HISS run on BaCuBi (I41md), (110) surface, film 5.0 angstroms in thickness finished: theoretical minimum direct energy gap = 0.944 eV
r2SCAN+SOC run on SrCuGe (P63/mmc), neutral strontium interstitial, 24-atom supercell, elemental reference states (remark: doubtful) finished: defect formation energy = 2.97 eV
HSE run on TiW2Al9 (Fmmm) finished: N(E) within ~0.4 eV of E_F = 0.265 states/eV per atom, ΔE_mix vs. I4/mmm TiAl3 and I4/mmm WAl3 = -57.41 meV per atom
PET-MAD-S 1.6 (machine-learned potential) run on TaWC2 (P-6m2), (11-20) surface, 5.9 Å film finished: surface energy = 3.40 J/m²
HSE run on Zr3Co2Cu3 (P31m), neutral Cu-on-Zr antisite, 24-atom cell finished: N(E) within ~0.4 eV of E_F = 0.551 states/eV per atom
PET-OMat-S (machine-learned potential) run on YPd2Sn2 (P4/nmm) (remark: without LO-TO splitting) finished: maximum zone-center phonon frequency (no LO-TO splitting) = 220 1/cm
GGA-PBEsol run on Ti3Ir2Zn3 (P-62m), neutral antisite zinc on the titanium sublattice, 24-atom supercell, elemental reference states finished: defect formation energy = 1.17 eV
GGA-PBEsol run on BaCa3Al8 (Cm), neutral calcium interstitial, cell size N_atoms = 36 finished: N(E) within ~0.4 eV of E_F = 0.507 states/eV per atom
r²SCAN run on TaNb3Mn2In2 (I4/mmm) finished: theoretical electronic band gap = 0.00 eV
PET-OMAD-S (machine-learned potential) run on Ca2PdH4 (I4/mmm) (remark: without LO-TO splitting) finished: maximum zone-center phonon frequency (no LO-TO splitting) = 1772 1/cm
LDA+U run on CsCaMnCl6 (C2), O substituting for Cl (site 1 of 3), 1 in 18 finished: cell spin magnetic moment = 11 μB, largest local spin magnetic moment μ_spin = 3.943 μB
LDA run on SrRuAlO6 (P312) finished: total magnetic moment per atom = 0.05 Bohr magnetons per atom
LDA run on MgCd2S2Se (Imm2), selenium-site arsenic, 1 out of 5 finished: theoretical occupied-unoccupied gap = 0.000 eV
PET-OMat-S+D3(BJ) (machine-learned potential) run on HgGaTeI (P3m1), ultrathin sheet, 1-layer slab finished: cleavage energy E_cl = 0.27 J/m²
SevenNet-l3i5 (machine-learned potential) run on LaV6Sn6 (P6/mmm) finished: shear modulus (VRH average) = 52.19 GPa, E_VRH = 137.0 GPa, elastic stiffness coefficient c11 = 181.7 GPa, elastic stiffness coefficient c12 = 94.57 GPa, elastic stiffness coefficient c13 = 73.28 GPa, elastic stiffness coefficient c33 = 253.0 GPa
r2SCAN+D3(BJ)-ATM run on WTiMo2Se8 (Cm) finished: N(E) within ~0.4 eV of E_F = 0.327 states/eV per atom
HSE run on Ag2Cu7 (P-31m), (11-20) surface, film 6.8 angstroms in thickness (remark: doubtful: it includes the strain energy of another functional's geometry) finished: surface energy = 1.20 J/m²
GGA-PBEsol run on Ba2GeBi2 (C2/m), barium-site rubidium (10-fold site), 1 out of 12 finished: substitutional energy = 1.64 eV
GGA-PBEsol run on PtPd5Ag4 (P4/mmm) (remark: without LO-TO splitting) finished: maximum zone-center phonon frequency (no LO-TO splitting) = 207 1/cm
HSE run on Na2CS3 (C2/c), sodium-site zinc, 1 out of 12 finished: theoretical largest eigenvalue gap in the neighborhood of the Fermi level = 2.063 eV, theoretical occupied-unoccupied gap = 0.000 eV
LC-ωPBE run on Cs2MoCl4I2 (I4/mmm) finished: theoretical occupied-unoccupied gap = 6.777 eV, largest local spin magnetic moment μ_spin = 1.586 μB
MACE-MPA-0 (machine-learned potential) run on Ag6Cu3Al5Sn (Fmm2) (remark: doubtful: it includes the strain energy of another functional's geometry) finished: ΔE_mix vs. I4/mmm Ag2CuSn2 and I4/mmm Ag2CuAl2 = 35.99 meV per atom
SevenNet-l3i5 (machine-learned potential) run on La2CuSn6 (Amm2) (remark: without LO-TO splitting) finished: maximum zone-center phonon frequency (no LO-TO splitting) = 208 1/cm
LDA run on Y5Co2Cu (Fmmm), neutral antisite copper on the cobalt sublattice, cell size N_atoms = 32 finished: N(E) within ~0.4 eV of E_F = 1.155 states/eV per atom
GGA-PBEsol run on EuRhAl4SiGe (I4/mmm) finished: N(E) within ~0.4 eV of E_F = 0.621 states/eV per atom, spin polarization near the Fermi level = 62.33 %, largest local spin magnetic moment μ_spin = 6.511 μB, ΔE_mix vs. P4/mmm EuRhAl4Si2 and P4/mmm EuRhAl4Ge2 = 0.997 meV per atom
GGA-PBEsol run on Cr2TaNbC4 (R-3m), niobium-site zirconium, 1 out of 4 finished: N(E) within ~0.4 eV of E_F = 0.599 states/eV per atom, spin polarization near the Fermi level = 37.00 %, largest local spin magnetic moment μ_spin = 1.530 μB
LDA run on NiCu5 (P-3m1), (10-10) surface, film 6.5 angstroms in thickness finished: theoretical electronic band gap = 0.00 eV
GGA-PBEsol run on GaAlNP (Cm) finished: theoretical occupied-unoccupied gap = 0.000 eV
MN15-L run on Ti2Mo2Rh (I4/mmm) finished: N(E) within ~0.4 eV of E_F = 0.500 states/eV per atom
EV93 run on LiNbFeSn (F-43m), (110) surface, film 8.6 angstroms in thickness finished: largest local spin magnetic moment μ_spin = 2.174 μB
HSE run on CoSb2-type RhP2, (100) surface, film 10.6 angstroms in thickness finished: theoretical electronic band gap = 0.32 eV [experiment: bulk RhP2 (P21/c): optical gap = 1.0 eV (300 K, direct, approximate)]
HSE run on TiSnPtS6 (Cm), neutral sulfur vacancy (next to 2 Pt and 1 Ti), 27-atom supercell, elemental reference states (remark: doubtful: it includes the strain energy of another functional's geometry) finished: defect formation energy = 1.66 eV